DFT results

compound	space group	case	theory	cell volume per atom [Å3/atom]
InAl₃P₃As	Pmm2	(001) in-plane biaxial strain of +1.5%	PBEsol	22.5
Ti₅MoCo₄	P4/mmm	(110) in-plane biaxial strain of -1.5%	MACE-MPA-0 (machine-learned potential)	13.5
CuCdInS3	Cm	-	SevenNet-l3i5 (machine-learned potential)	23.2
Ca2VO3	Immm	+1.6% uniaxial strain along [010]	PET-OMat-S (machine-learned potential)	13.0
Y₂Au₃Si	R-3m	-	PBEsol	19.4
Sr₂CaAg	P4mm	-	MS-B86bl	40.9
TaMoPd₂	Cmmm	-	MS-B86bl	15.4
CsRbThSrS₄	P2/m	-	HSE06	31.5